First-principles data

At the a search for surface states (r2SCAN+rVV10, from the crystal's gap and with no slab) level, HoInTe2 [R-3m] (remark: with no slab calculated; 4f levels left out) shows a surface band gap (semilocal DFT) of 0.00 eV.